wurtzite-type Al<sub>0.75</sub>Sc<sub>0.25</sub>N with yttrium substituted on 16.7% of the cation sites, (0001) film at +3% biaxial strain, one quasi-random Al28Sc12Y8N48 cell by r2SCAN+rVV10 -> mean Born effective charge of N (perpendicular to c) -2.83 e, mean Born effective charge of N (along c) -3.09 e